| compound | space group | method | remark | computed electronic band gap [eV] | measured |
|---|---|---|---|---|---|
| Sn(PO₄)F | No. 62 | hybrid DFT (HSE06) | - | 5.03 | - |
| Cs2NiSe16 | P4212 | hybrid DFT (HSE06) | - | 1.91 | - |
| CaNi2CuZn2 | Cmmm | DFT (r2SCAN) | - | 0.00 | - |
| Ca₂Bi₂TeI₂ | No. 166 | HSE06+D3 | without spin-orbit coupling | 0.87 | - |
| Sc₄O₃ | No. 221 | DFT (r2SCAN) | - | 0.00 | - |
| CsMoOBr₃F₂ | No. 2 | hybrid DFT (HSE06) | - | 1.70 | - |
| Ba2HfTaO6 | Fm-3m | DFT (r2SCAN) | - | 0.00 | - |
| ScSbTe₃ | No. 15 | hybrid DFT (HSE06) | - | 1.01 | - |
| AuSbTe | No. 19 | hybrid DFT (HSE06) | - | 0.49 | - |
| ZnSiO₃ ilmenite | - | G0W0 with spin-orbit coupling | - | 6.88 | - |
| GaPON₂ | No. 4 | hybrid DFT (HSE06) | - | 5.65 | - |
| Gd2O3 | C2/m | hybrid DFT (HSE06) | - | 5.32 | Gd2O3 (Ia-3): band gap 5.6 eV |